Simulation summary

Task: estimate the r²SCAN+D3(BJ) result for Sr2TeSe (P4/mmm, No. 123) (remark: doubtful: it includes the strain energy of another functional's geometry).
Answer: energy of mixing ΔE_mix (reference states: SrSe and SrTe, both in space group Fm-3m) 43.32 meV atom⁻¹